DFT results

Compound & Space group & System & Functional & Remark & Result \\
\hline
Mo(110) under 1.5% of biaxial tension & - & - & RPBE & - & work function 4.38 eV \\
the reaction HI* → H* + I* on Mo/N-terminated β-Mo2N(001) & - & - & r²SCAN+rVV10//rev-vdW-DF2 & the same calculation in rev-vdW-DF2 missed its lab check & activation barrier from the adsorbed reactant 0.12 eV; energy of the transition state relative to the gas-phase reactant -0.74 eV \\
a-InZnO (In:Zn = 1:2) & - & In atom (bonded to 5 O; to 6 O without the defect; 2.62 Å from the defect) at an O vacancy holding two H (charge 0; as two H on metals; the missing O was bonded to 4 In; nearest metals In at 2.3 Å, In at 2.6 Å, In at 2.6 Å, In at 2.8 Å and Zn at 3.0 Å) & HSE06 on r²SCAN geometries & such values missed their lab check, which had only other elements; a learned potential made the glass & quadrupole coupling C_Q of ¹¹⁵In 374 MHz \\
Cl-doped puckered SnS monolayer, Cl on the S sublattice, free-standing & - & - & r²SCAN+rVV10 with spin–orbit coupling & depends on the cell's size; a carrier spreads over the cell; one charge is never the lowest in HSE06 (negative U); such values missed their lab check & transition level above valence band (+1/0) 1.50 eV; transition level below conduction band (+1/0) 0.29 eV; transition level relative to the vacuum level (+1/0) -3.46 eV; transition level above valence band (0/-1) 1.61 eV; transition level below conduction band (0/-1) 0.17 eV; transition level relative to the vacuum level (0/-1) -3.35 eV \\
monoclinic HfO₂ & P2₁/c, no. 14 & Ta interstitial (Taᵢ), M_tot = 0 μ_B at q = +5, M_tot = 1 μ_B at q = +4 & DD-r²SCAN & the same atoms are lower as another defect; an unsure charge correction; from an extrapolated curve; such barriers missed their lab check, and real ones can be far lower & classical capture barrier from the configuration-coordinate curves (electron capture at charge +5) 2.47 eV \\
the gas-phase reaction MoF6 → MoF5 + F & - & - & a collision-limit estimate on PBE0-D3(BJ) with Lindemann falloff & not checked against measurements & log10 of an upper bound on the rate constant in s⁻¹ (300 °C, in 100 Pa of N2) -13.2 \\
perovskite phase of BaZrO₃ & - & film with 0% biaxial strain in the (111) plane, C2/m symmetry, pseudocubic frame with a ≤ b ≤ c, single-domain state at constant strain and 0 K & r²SCAN+rVV10 with PBEsol's Born charges and ε∞ & not checked against measurements; its symmetry isn't settled & mean static permittivity 48.7; static permittivity normal to the film 48.4; static permittivity along a 49.1; static permittivity along b 49.1; static permittivity along c 47.9 \\
otherwise bare Si(001)-2×1 with a single-atomic-layer Ge termination & - & reaction GeH2* → GeH* + H* (decomposition of an adsorbed fragment; the group's H moves to a surface Ge atom that is two bonds from its site) bridging the two atoms of one dimer (Ge and Ge), 2.36 nm² slab cell & HSE06-D3(BJ)//r²SCAN+rVV10 & not checked against measurements; a state with two lone dangling bonds may have a lower, spin-polarized form & reaction energy -0.02 eV \\
amorphous indium gallium zinc oxide with an atomic ratio of In:Ga:Zn = 2:1:1 & - & O atom (bonded to 3 In; 3.20 Å from the defect) at an O vacancy holding one H (charge +1; as H on metal; the missing O was bonded to 3 In and 1 Zn; nearest metals Zn at 1.9 Å, In at 2.1 Å, In at 2.5 Å, In at 2.6 Å and Zn at 3.5 Å) & r²SCAN & such values missed their lab check; a learned potential made the glass & quadrupole coupling C_Q of ¹⁷O 5.32 MHz; field-gradient asymmetry η 0.46 \\
P42/nmc tetragonal Hf₀.₅Zr₀.₅O₂:(La,F), La on 3.12% of cation sites, F on 1.56% of anion sites & - & no applied stress, one SQS realization with cell contents Zr₁₆Hf₁₅LaO₆₃F & r²SCAN+rVV10 & - & mean Bader charge of La 2.15 e; mean Bader charge of Hf 2.74 e; mean Bader charge of Zr 2.70 e; mean Bader charge of O -1.36 e; mean Bader charge of F -0.81 e \\
GaN (wurtzite), B content 4.17% of cation sites & - & Ga₄₆B₂N₄₈ SQS (one configuration), (0001) film strained biaxially by 0%, homogeneous +P to -P or reverse switching through the layered hexagonal structure & LDA & the same calculation in r2SCAN+rVV10 missed its lab check; real films switch at far lower fields & intrinsic coercive field from the path's steepest slope (forward) 44.0 MV/cm; intrinsic coercive field from the path's steepest slope (backward) 44.0 MV/cm \\
Al₂O₃ in non-crystalline form & - & reaction Al-O + H2 → Al-H + H-O of one molecule with one Al-O bond, at a typical 1.78 Å bond making Al–O–Al angles of 129° and 136°, target Al bonded to 5 O, leaving O to 3 Al & r²SCAN+rVV10 & a learned potential made the glass; other bonds change too; rough, as the saddle's unstable mode wasn't resolved; the attacked bond doesn't fully break; a higher saddle may lie on the way & zero-point correction to the transition-state energy (relative to the free gas and the empty glass) 0.24 eV \\
unsupported 4-cation-layer ZrO₂ (011) slab cleaved from the monoclinic P21/c phase & - & clean slab & HSE06 on r²SCAN+rVV10 geometries & not checked against measurements; the k-mesh can miss a band edge & electron affinity (from the bulk band edge, mean of both faces) 1.77 eV \\
hydrogen interstitial (H_i) in a-InGaZnO₄ quenched at a rate of 3 K/ps & - & N = 168 atoms, sample 3, EF − E_CBM = 0, with respect to ½H₂ & r²SCAN & a learned potential made the glass; not checked against measurements & formation energy at the most stable site (charge +1) -1.02 eV; formation energy at the most stable site (charge -1, counting only the hydride at -1) 1.12 eV \\
an O vacancy in amorphous In-Ga oxide (In:Ga = 1:2) & - & 180-atom sample no. 1 & HISS + transition-state theory with r²SCAN prefactors & a learned potential made the glass; not checked against measurements; a lower path may be missing & log10 of the defect's diffusivity in cm²/s (at 100 °C, Fermi level at the conduction band minimum, with trapping at charge 0) -21.9; log10 of the defect's diffusivity in cm²/s (at 200 °C, Fermi level at the conduction band minimum, with trapping at charge 0) -17.2; log10 of the defect's diffusivity in cm²/s (at 300 °C, Fermi level at the conduction band minimum, with trapping at charge 0) -14.1; log10 of the defect's diffusivity in cm²/s (at 400 °C, Fermi level at the conduction band minimum, with trapping at charge 0) -12.0 \\
Nb(110) with 0.8 Br per nm² on its terrace & - & etch step *Nb + *Br → NbBr(g) (the Nb is an adatom, and takes Br from the terrace), 1.23 nm² cell & r²SCAN+rVV10 & the open-shell product is less sure & zero-point correction to the reaction energy (to the separated products) -0.05 eV \\
surface-hydroxylated anatase TiO₂(001) (4.7 OH_t/nm²) & - & Si atom (in C5H16NSi, which has no bond to the surface; bonded to 3 C and N) of reacted SiMe3(NMe2) (turned into C5H16NSi (with H from the slab, with no bond to the surface)), coverage 0.78 × 10¹⁴ cm⁻² & PBEsol ΔSCF on r²SCAN+rVV10 geometries & not checked against measurements; the real surface's full reconstruction is left out; other products may be lower & core-level Si 2p3/2 binding-energy shift (relative to Si bonded to N and 3 C in gaseous SiMe3(NMe2)) 1.42 eV \\
a-InGaO (In:Ga = 1:1) & - & 108 O atoms, defect-free, melt-quenched sample 2 & r²SCAN & not checked against measurements; a learned potential made the glass & standard deviation over atoms of the initial-state O 1s shift 0.38 eV; lowest initial-state O 1s binding-energy shift (relative to their mean) -0.96 eV; highest initial-state O 1s binding-energy shift (relative to their mean) 1.05 eV \\
diamond-structure Ge (Fd-3m) in which Sb replaces 1.56% of the atoms (N_Sb = 6.8×10²⁰ cm⁻³) & - & neutral dopants in a periodic supercell, undoped r2SCAN lattice parameters, without SOC, CBM taken at L & HSE06 on r²SCAN geometries & this method missed its lab check & rise of the absorption edge (undoped host with as many electrons in rigid bands) 0.461 eV; optical effective mass (undoped host with as many electrons in rigid bands) 0.167 m_e; unscreened plasma energy (undoped host with as many electrons in rigid bands) 2.37 eV \\
amorphous AlOF & - & reaction Al* + 3 F* + C2H6(g) → Al vacancy + AlF2(C2H5)(g) + HF(g) at a top Al atom (originally bonded to 4 F and 2 O), in a rebuilt form of the surface, 1.39 nm² cell & r²SCAN+rVV10 & this method missed its lab check on which materials etch; one site of one small amorphous model & overall reaction energy per atom removed 7.45 eV \\
amorphous indium gallium zinc oxide with an atomic ratio of In:Ga:Zn = 1:2:1 & - & O atom (neighbours In at 2.07 Å (which has 5 O), In at 2.09 Å (5 O), In at 2.24 Å (5 O); 3.09 Å from the defect) at an O vacancy holding two H (charge +1; as H2; the missing O was bonded to 2 In, 1 Ga and 1 Zn; nearest metals Zn at 2.3 Å, In at 2.3 Å, In at 2.5 Å, Ga at 2.5 Å and In at 3.3 Å) & r²SCAN & a learned potential made the glass; this form is never the stable one in HSE06 & net s spin on the atom (in its PAW sphere) 0.002 electrons; net p spin on the atom (in its PAW sphere) 0.041 electrons \\
ordered InAs₀.₂₅P₀.₇₅ & P4̄3m, no. 215 & H substituting for P (H_P), alloy with an ordered atomic arrangement & DD-RSH-CAM & - & highest stable charge 2 e; lowest stable charge 0.00 e \\
gas-phase dissociative ionization e⁻ + As(OEt) → As + OEt⁺ (rearranged) + 2 e⁻ & - & - & PBE0-D3(BJ)//ωB97X-D3(BJ) & not checked against measurements & thermochemical threshold energy at 0 K 9.02 eV \\
N(CH₃)₂-covered Ni-terminated δ-Ni₂Si(100), indexed with b < a < c & - & simulation cell of 1.05 nm² in the surface plane & rev-vdW-DF2 & - & work function (1.0 per nm²) 4.42 eV; mean Bader charge per adsorbate (1.0 per nm²) -0.62 e; work function (1.9 per nm²) 3.98 eV; mean Bader charge per adsorbate (1.9 per nm²) -0.64 e; work function (2.9 per nm²) 3.64 eV; mean Bader charge per adsorbate (2.9 per nm²) -0.64 e \\
wurtzite AlN with B on 8.33% of the cation sites, with the dopants filling adjacent basal planes in turn & - & stress-free, Al44B4N48 cell, lowest unconstrained path found for polarization reversal in 48 formula units & HSE06 on r²SCAN+rVV10 geometries & - & theoretical band gap (at the transition state) 4.86 eV \\
GaN (wurtzite), Lu content 16.7% of cation sites & - & (0001) film, εxx = εyy = +2%, single SQS cell (Ga₄₀Lu₈N₄₈) & r²SCAN+rVV10 & - & volume per cation site 24.72 Å³; c/a ratio 1.545; mean internal parameter u 0.3883; mean in-plane stress (positive if tensile) 6.5 GPa \\
bond scission of adsorbed AlH₃Cl that gives AlH₃* and Cl* on copper (111) & - & - & harmonic transition-state theory on optB88-vdW//rev-vdW-DF2 & the same calculation in rev-vdW-DF2 missed its lab check on barriers & log10 of the forward rate constant in s⁻¹ (200 °C) 6.9; log10 of the forward rate constant in s⁻¹ (300 °C) 8.0; log10 of the forward rate constant in s⁻¹ (400 °C) 8.7; log10 of the backward rate constant in s⁻¹ (300 °C, per site at unit coverages) 11.7 \\
gas-phase reaction SiI3CH2CHCH2 → SiI2CH2CHCH2 + I & - & - & a collision-limit estimate on PBE0-D3(BJ) with Lindemann falloff & not checked against measurements & log10 of an upper bound on the rate constant in s⁻¹ (300 °C, in 100 Pa of N2) -9.0 \\
wurtzite AlN & - & defect pair of B substituting for Al and C substituting for N (B_Al–C_N), charge -1, atom: B with 1 C at 1.63 Å and 3 N at 1.69 to 1.74 Å, part of the defect & r²SCAN & - & Bader charge of B (ground state) 2.01 e \\
tetragonal P42/nmc phase of HfO₂ with 75% Zr on cation sites, the dopants filling neighbouring cation planes one after another, planes normal to the polar phase's c axis & - & fully relaxed Zr₂₄Hf₈O₆₄ supercell & r²SCAN+rVV10 & not checked against measurements & Hill bulk modulus 199 GPa; Hill shear modulus 77 GPa \\
the aqueous conversion of [Hg(NH3)(H2O)5]²⁺ (distorted octahedral, singlet) to [Hg(NH3)(H2O)3]²⁺ (seesaw, singlet) & - & balanced by liquid water & LC-ωPBE-D3(BJ)/SMD//B3LYP-D4 with no outer waters & not checked against measurements & standard Gibbs energy change at 25 °C -12.2 kJ/mol \\
gas-phase reaction SiBr2(CH3)2 → SiBr(CH2)(CH3) + HBr & - & - & transition-state theory on CCSD(T)//PBE0-D3(BJ) with Lindemann falloff & the same calculation in ωB97M-V missed its lab check on main-group rates; the saddle lies below the separated products & log10 of the rate constant in s⁻¹ (300 °C, in 100 Pa of N2) -14.9 \\